DFT results

formula; case; functional; remark; result
single arsenic solute atom on a substitutional site 4.4 Å below the (10-11) surface of ruthenium; -; r²SCAN+rVV10 on rescaled rev-vdW-DF2 geometries; the same calculation in rev-vdW-DF2 missed its lab check on pure metals; formation energy of substitutional As at the Ru site relative to AsH3(g) − 3/2 H2(g) and Ru(s) 0.14 eV
one Zn_Ti substitutional defect at 4.2 Å depth under the TiN(100) surface; -; r²SCAN+rVV10 on rescaled rev-vdW-DF2 geometries; the same calculation in rev-vdW-DF2 missed its lab check on pure metals; ΔE_sub (Zn from Zn(s), Ti to Ti(s)) 3.99 eV
Ir substituting for one Al atom at a depth of 2.8 Å in Al-terminated RuAl(100); -; BEEF-vdW on rescaled rev-vdW-DF2 geometries; the same calculation in rev-vdW-DF2 missed its lab check on pure metals; "ΔE_sub (Ir from Ir(s), Al to Al(s)) 2.11 eV; energy change on moving the impurity to this site from an equivalent site 5.8 Å below the surface -0.09 eV"
one iridium atom incorporated on the silicon sublattice of CoSi at 3.0 Å below the Co/Si-terminated (100) face; -; rev-vdW-DF2; "this method missed its lab check on pure metals; the clean slab may be magnetic"; ΔE_sub (Ir from Ir(s), Si to Si(s)) 2.41 eV
In in place of one Zr atom 4.3 Å below the Si-terminated ZrSi2(021) surface; axes c < a < b; rev-vdW-DF2; this method missed its lab check on pure metals; formation energy of substitutional In at the Zr site relative to InH3(g) − 3/2 H2(g) and Zr(s) 2.89 eV
Bi on Zr's site in amorphous Zr41Si11N48; mean over sites; RPBE on r²SCAN geometries; "not checked against measurements; a learned potential made the glass"; substitution energy relative to bulk Bi and bulk Zr 4.51 eV
Pd in place of one Mo atom 4.6 Å below the Mo/Si-terminated tetragonal MoSi2(110) surface; -; BEEF-vdW on rescaled rev-vdW-DF2 geometries; the same calculation in rev-vdW-DF2 missed its lab check on pure metals; ΔE_sub (Pd from Pd(s), Mo to Mo(s)) 2.21 eV
Pd-for-Zr substitution in amorphous Ni50Zr50; mean value over the sites sampled; PBEsol on r²SCAN geometries; "not checked against measurements; a learned potential made the glass; only 2 sites gave a value"; substitution energy relative to bulk Pd and bulk Zr -0.57 eV
one niobium atom incorporated on the rhodium sublattice of RhAl at 0.2 Å below the Al/Rh-terminated (110) face; -; BEEF-vdW on rescaled rev-vdW-DF2 geometries; the same calculation in rev-vdW-DF2 missed its lab check on pure metals; "ΔE_sub (Nb from Nb(s), Rh to Rh(s)) 2.53 eV; energy change on moving the impurity to this site from an equivalent site 4.3 Å below the surface -0.58 eV"
Pd_Si in C54-TiSi2(131) (Si/Ti termination, site depth 2.8 Å); unit cell with a < b < c; rev-vdW-DF2; this method missed its lab check on pure metals; "ΔE_sub (Pd from Pd(s), Si to Si(s)) 0.70 eV; energy change on moving the impurity to this site from an equivalent site 4.6 Å below the surface -0.43 eV"
F_Ni in the outermost plane of the ferromagnetic Ni(100) surface; F displaced from the lattice site after relaxation; r²SCAN+rVV10 on rescaled rev-vdW-DF2 geometries; the same calculation in rev-vdW-DF2 missed its lab check on pure metals; "energy to replace nickel with fluorine, using ferromagnetic solid nickel and gas-phase HF minus ½ H2 as reservoirs -0.61 eV; energy change on moving the impurity to this site from an equivalent site 5.2 Å below the surface -3.57 eV"
Li-for-W substitution in amorphous Ni55W45; mean value over the sites sampled; PBEsol on r²SCAN geometries; "not checked against measurements; a learned potential made the glass; only 1 site gave a value"; substitution energy relative to bulk Li and bulk W 1.02 eV